Calculated properties

Q: What does r²SCAN+rVV10 give for hexagonal Al5W (space group P6322)?
A: The density of states within about 0.4 eV of the Fermi energy is 0.163 states/eV per atom.

Task: estimate the vdW-DF-C09 result for LaPd2GeSb (space group Cmme).
Answer: density of states within about 0.4 eV of the Fermi energy 0.442 states/eV per atom